| compound | system | functional | remark | result |
|---|---|---|---|---|
| Rh(CH2CHCH2)(CO)2 on the Al/Rh-terminated (110) surface of RhAl at an initial CH3 coverage of 5.9 nm⁻² | 1.01 nm² cell | rev-vdW-DF2 | - | net Bader charge on the adsorbate -0.73 e; work function change on adsorption -0.28 eV; highest harmonic wavenumber of the adsorbate 3141 cm-1 |
| CH3CHCHC adsorbed on tetragonal MoSi2(110) with mixed Mo/Si termination | - | rev-vdW-DF2 | - | net Bader charge on the adsorbate -1.68 e; work function change on adsorption (one adsorbate per 1.25 nm²) -0.24 eV; highest harmonic wavenumber of the adsorbate 3016 cm-1 |
| atomic F adsorbed on Ru/Si-terminated CsCl-type RuSi(110) precovered with 14.4 Si per nm² | 0.97 nm² cell | rev-vdW-DF2 | the surface itself rearranges | net Bader charge on the adsorbate -0.87 e; work function change on adsorption 0.41 eV; highest harmonic wavenumber of the adsorbate 607 cm-1 |
| SiH3(NMe2) adsorbed on AlN(10-10), with one F on each top Al and one H on each top N | coverage 1.08 per nm², intact | r²SCAN+rVV10 | - | net Bader charge on the adsorbate 0.05 e; vacuum level shift on adsorption -0.35 eV |
| atomic H adsorbed on Al/Sc-terminated Al3Sc(111) precovered with 2.5 (MeCp) per nm² | 2.03 nm² cell | rev-vdW-DF2 | the surface itself rearranges; may include a further rebuilding of the surface | net Bader charge on the adsorbate -0.85 e; work function change on adsorption 0.00 eV; highest harmonic wavenumber of the adsorbate 1087 cm-1 |
| Al(CH3)3Cl adsorbed on the Al-terminated Ni2Al3(10-11) surface | - | rev-vdW-DF2 | some starts fell apart, so it may be short-lived | net Bader charge on the adsorbate -0.90 e; work function change on adsorption (one adsorbate per 1.21 nm²) -0.13 eV; highest harmonic wavenumber of the adsorbate 3057 cm-1 |
| MoCl on Mo3Si(110) with Si termination and an O precoverage of 5.9 per nm² | 1.35 nm² cell | rev-vdW-DF2 | - | net Bader charge on the adsorbate 0.37 e; work function change on adsorption 0.10 eV; highest harmonic wavenumber of the adsorbate 384 cm-1 |
| ZrCl4/α-quartz SiO2(10-10) with 7.6 vicinal Si–OH groups per nm² | coverage 0.76 per nm², intact | r²SCAN+rVV10 | - | net Bader charge on the adsorbate 0.00 e; vacuum level shift on adsorption 0.53 eV |